Calculated properties

SCAN+rVV10 run on Sn2SSe3 (P-1) (remark: doubtful) finished: directionally averaged hole effective mass (harmonic mean) = 0.603 m_0
r²SCAN run on monoclinic InAl2As3 (No. 8) finished: directionally averaged hole effective mass (harmonic mean) = 0.232 m_0
r²SCAN run on trigonal ZrHf2S6 (No. 162) finished: directionally averaged hole effective mass (harmonic mean) = 0.782 m_0
r²SCAN run on rhombohedral LaY3Hf3ZrO14 (No. 166) (remark: doubtful) finished: directionally averaged hole effective mass (harmonic mean) = 0.796 m_0
r2SCAN-L run on tetragonal ordered Cd0.4Hg0.4Zn0.2S (No. 119) finished: directionally averaged hole effective mass (harmonic mean) = 0.240 m_0
AM05 run on monoclinic ordered Li2PbSn0.5Ge0.5S2Se2 (No. 3) finished: directionally averaged hole effective mass (harmonic mean) = 0.580 m_0
mTASK run on rhombohedral Bi2S2Te (No. 160) finished: directionally averaged hole effective mass (harmonic mean) = 1.119 m_0
r²SCAN run on monoclinic YInSe3 (No. 11) finished: directionally averaged hole effective mass (harmonic mean) = 0.523 m_0